Computed values

gaseous WMe3, name: trimethyltungsten; binary-encounter-Bethe (BEB) theory on Hartree-Fock orbitals with an ωB97M-V threshold (remark: not checked against measurements; Hartree-Fock's electronic state may differ from DFT's); total electron ionization (EI) cross-section maximum 15.1 Å²; electron energy at which the ionization cross section peaks 69 eV
gaseous GaMe(nPr), name: methyl(propyl)gallium; binary-encounter-Bethe (BEB) theory on Hartree-Fock orbitals with an ωB97M-V threshold (remark: not checked against measurements); total electron ionization (EI) cross-section maximum 14.6 Å²; electron energy at which the ionization cross section peaks 72 eV
gaseous ClNO2, name: nitryl chloride; binary-encounter-Bethe (BEB) theory on Hartree-Fock orbitals with an ωB97M-V threshold (remark: not checked against measurements); total electron ionization (EI) cross-section maximum 6.60 Å²; electron energy at which the ionization cross section peaks 93 eV
gaseous AsO2, name: arsenic dioxide; binary-encounter-Bethe (BEB) theory on Hartree-Fock orbitals with an ωB97M-V threshold (remark: not checked against measurements; its ionization threshold is unsure); total electron ionization (EI) cross-section maximum 5.44 Å²; electron energy at which the ionization cross section peaks 89 eV
gaseous S2F2, name: disulfur difluoride; binary-encounter-Bethe (BEB) theory on Hartree-Fock orbitals with an ωB97M-V threshold; total electron ionization (EI) cross-section maximum 7.55 Å²
gaseous RuF(NH2), name: amidofluororuthenium; binary-encounter-Bethe (BEB) theory on Hartree-Fock orbitals with an ωB97M-V threshold (remark: not checked against measurements; its ionization threshold is unsure; Hartree-Fock's electronic state may differ from DFT's); total electron ionization (EI) cross-section maximum 8.21 Å²; electron energy at which the ionization cross section peaks 90 eV
gaseous ZnH2, name: zinc dihydride; binary-encounter-Bethe (BEB) theory on Hartree-Fock orbitals with an ωB97M-V threshold (remark: not checked against measurements); total electron ionization (EI) cross-section maximum 3.86 Å²; electron energy at which the ionization cross section peaks 72 eV
gaseous PO(OMe), name: methoxooxophosphorus; binary-encounter-Bethe (BEB) theory on Hartree-Fock orbitals with an ωB97M-V threshold (remark: not checked against measurements); total electron ionization (EI) cross-section maximum 8.05 Å²; electron energy at which the ionization cross section peaks 86 eV